Computed values

At the HSE06 with spin–orbit coupling level, SrCa3Ge2 (Pmc21) shows a ratio of a-axis electrical conductivity to relaxation time at 600 K without doping of 0.0029 ×10¹⁸ per Ω m s, a ratio of a-axis electrical conductivity to relaxation time at 900 K without doping of 0.074 ×10¹⁸ per Ω m s, an intrinsic electrical conductivity in the b direction divided by the relaxation time at 600 K of 0.00077 ×10¹⁸ per Ω m s, an intrinsic electrical conductivity in the b direction divided by the relaxation time at 900 K of 0.021 ×10¹⁸ per Ω m s, a c-axis electrical conductivity per relaxation time σ/τ of the undoped material at 600 K of 0.0022 ×10¹⁸ per Ω m s and a c-axis electrical conductivity per relaxation time σ/τ of the undoped material at 900 K of 0.050 ×10¹⁸ per Ω m s.

According to HSE06 with spin–orbit coupling, tetragonal Ga4GeSb2Te (No. 121) has a ratio of electrical conductivity to relaxation time at 600 K without doping of 0.0028 ×10¹⁸ per Ω m s and a ratio of electrical conductivity to relaxation time at 900 K without doping of 0.062 ×10¹⁸ per Ω m s.